1. ZrF4 (space group Ccce, orthorhombic): r2SCAN+rVV10 electric field gradient V_zz at Zr 9.79 ×10²¹ V/m², zirconium electric field gradient (EFG) asymmetry parameter 0.16, Zr NQCC (absolute value) 41.6 MHz, Zr NQR frequency ν_NQR (highest line) 12.4 MHz, electric field gradient V_zz at F 6.95 ×10²¹ V/m², fluorine electric field gradient (EFG) asymmetry parameter 0.82
2. La13Sc3 (space group Amm2, orthorhombic): r²SCAN density of electronic states at ε_F 1.36 per eV per atom
3. La3Pd2Sn7 (space group Cmmm, orthorhombic): r²SCAN real dielectric function ε_1(633 nm) -2.6, imaginary part of the dielectric function at 633 nm 20
4. Tl5S2I (space group I4/mcm, tetragonal): r2SCAN+rVV10 average Bader volume per Tl atom 29.6 Å3, average Bader volume per S atom 27.8 Å3, average Bader volume per I atom 40.9 Å3